Computed values

According to RPBE//r2SCAN+rVV10, the etch step ClF(g) → Cl (on the site's neighbour Si and a further Si) + F (on the site's own Si), with the surface's Si-Si parted, and Si-Cl formed (the first reaction of ClF near the Si-Si dimer bond of (*Si)2(*SiCl)SiCl) on (2×1)-reconstructed Si(100) surface with each dimer atom capped by a single Cl (A_cell = 1.18 nm²) (remark: r2SCAN+rVV10 missed its lab check on barriers; a state is metallic, and so sensitive to the k-mesh; another bond may react more easily) has an Ea (from the adsorbed state) of 0.89 eV, a transition-state energy minus the sum of the isolated reactant energies of 0.99 eV and an overall activation barrier ΔE‡ (largest uphill difference between any state and a subsequent one) of 0.99 eV.
According to rev-vdW-DF2//r2SCAN+rVV10, the reaction O-H* + V(NEtMe)4 → O-V(NEtMe)3* + HNEtMe (first ligand exchange) on α-cristobalite SiO2(101) surface with a single-silanol density of 4.9 nm⁻² (in-plane supercell area 1.63 nm²) (remark: r2SCAN+rVV10 missed its lab check on barriers; a barrierless path may exist; a higher saddle may lie on the way; the saddle covers only a later part of the step) has an activation energy from the start of the reaction path of 0.13 eV and a ΔE‡ measured from the infinitely separated reactants of -1.06 eV.
According to HSE06-D3(BJ)//r2SCAN+rVV10, the reaction CH3* + H* → CH4(g) (recombinative desorption) at facing atoms of two dimer rows (Ge-CH3 and Ge-H) on otherwise clean Ge(001)-2×1 (2.56 nm² cell) (remark: r2SCAN+rVV10 missed its lab check on barriers) has a ΔE‡ of 2.07 eV and a barrier for the back reaction of the adsorbed products of 1.85 eV.
According to ωB97M-V//r2SCAN+rVV10, the reaction O-H* + Sb(NMe2)3 → O-Sb(NMe2)2* + HNMe2 (first ligand exchange) on hydroxylated α-Al2O3(0001) surface (15.3 bridging OH nm⁻²) (in-plane supercell area 1.37 nm²) (remark: r2SCAN+rVV10 missed its lab check on barriers) has an Ea from the adsorbed state of 0.81 eV, a ΔE‡ measured from the infinitely separated reactants of -0.14 eV and a barrier for the back reaction of the adsorbed products of 0.39 eV.